compound, system, functional, remark, "solution energy (from the free gas, negative if bound) [eV]"
a-SiC:H with 42 at.% H (modeled as Si₄₀C₄₄H₆₀), "one He atom, lowest-energy interstitial site of one cell, centre 2.37 Å from the nearest pristine host atom, shortest contact with the host He···H 2.40 Å", PBE0-D3(BJ) on r2SCAN+rVV10 geometries, not checked against measurements; the glass is a bond-switching model, -0.03